Simulation summary

PBEsol on r2SCAN+rVV10 geometries gives (0001)-oriented wurtzite AlN between short-circuited (110)-oriented MoSi2 electrodes (8 cation planes thick, tetragonal MoSi2 strained to fit the film, abrupt single-domain model) (remark: the same calculation in r2SCAN+rVV10 missed its lab check; an electrode reconstructed; includes any change in the interface's bonding) a change in the electron barrier on polarization switching (pointing away from the electrode minus toward it) of 0.05 eV. PBEsol with a finer k-mesh on r2SCAN+rVV10 geometries predicts that the short-circuited ZrN(111)/wz-Al0.67Sc0.33N(0001)/ZrN(111) heterostructure with each electrode terminated by its N plane (8-cation-plane alloy slab with ordered zigzag chains of the minor cation, ZrN in the NaCl structure epitaxially strained to the slab, atomically abrupt contacts, no domain walls) (remark: the same calculation in r2SCAN+rVV10 missed its lab check; an electrode reconstructed; includes any change in the interface's bonding) has a change in the electron barrier on polarization switching (pointing away from the electrode minus toward it) of 0.69 eV. PBEsol with a finer k-mesh on r2SCAN+rVV10 geometries predicts that a shorted FeCAP made of (001)-oriented Pca21 Hf0.5Zr0.5O2 and Mo(110) electrodes (8 cation planes thick, ordered alloy, bcc Mo strained to fit the film, abrupt single-domain model, polarization counted from cubic fluorite, with 1/2 O removed and 1/2 F added for each outermost cation at its top interface, at the top electrode) (remark: the same calculation in r2SCAN+rVV10 missed its lab check; includes any change in the interface's bonding) has a change in the electron barrier on polarization switching (pointing away from the electrode minus toward it) of 0.03 eV. TASK on r2SCAN+rVV10 geometries predicts that a wurtzite-phase AlN(0001) layer between two iridium (110) contacts held at the same potential (idealized single-domain stack with sharp interfaces, film of 8 cation planes, its in-plane lattice imposed on cubic close-packed Ir) (remark: the same calculation in r2SCAN+rVV10 missed its lab check; includes any change in the interface's bonding) has a change in the electron barrier on polarization switching (pointing away from the electrode minus toward it) of 0.58 eV. spin-polarized r2SCAN+rVV10 on geometries relaxed without spin predicts that t-BaTiO3(001) (space group P4mm) between Co-terminated CoAl(001) electrodes in short circuit (ferroelectric thickness 17 cation layers, TiO2 terminal planes, CsCl-structure CoAl contacts strained to match the film, ideally abrupt interfaces, one domain) (remark: the same calculation in r2SCAN+rVV10 missed its lab check; carriers spilled into the film in r2SCAN+rVV10, so barriers and fields reflect a pinned band edge, not the interface; includes any change in the interface's bonding) has a change in the electron barrier on polarization switching (pointing away from the electrode minus toward it) of 0.58 eV. LDA on r2SCAN+rVV10 geometries predicts that a shorted capacitor of wurtzite AlN (0001) between Co-ended CoSi2(001) electrodes (8 cation planes thick, fluorite-type CoSi2 strained to fit the film, abrupt single-domain model) (remark: the same calculation in r2SCAN+rVV10 missed its lab check; an electrode reconstructed; includes any change in the interface's bonding) has a change in the electron barrier on polarization switching (pointing away from the electrode minus toward it) of 1.29 eV. r2SCAN+rVV10 gives a shorted capacitor of wurtzite Al0.67Sc0.33N (0001) between Ti-ended TiB2(0001) electrodes (8 cation planes thick, ordered alloy with zigzag chains of the rarer cation, AlB2-type TiB2 strained to fit the film, abrupt single-domain model) (remark: this method missed its lab check; the electrode is strained by up to 6.8%; sensitive to spin; includes any change in the interface's bonding) a change in the electron barrier on polarization switching (pointing away from the electrode minus toward it) of -1.19 eV, a change in the electron barrier on polarization switching (pointing away from the electrode minus toward it, scaled to a thick film) of -1.08 eV and an effective screening length of -0.045 Å. LDA on r2SCAN+rVV10 geometries gives a shorted BaTiO3-based FeCAP (P4mm phase, (001) orientation) with Rh(001) electrodes (17 cation planes thick, ending in BaO, fcc Rh strained to fit the film, abrupt single-domain model) (remark: the same calculation in r2SCAN+rVV10 missed its lab check; a band edge may be pinned at the Fermi level; includes any change in the interface's bonding) a change in the electron barrier on polarization switching (pointing away from the electrode minus toward it) of -0.31 eV.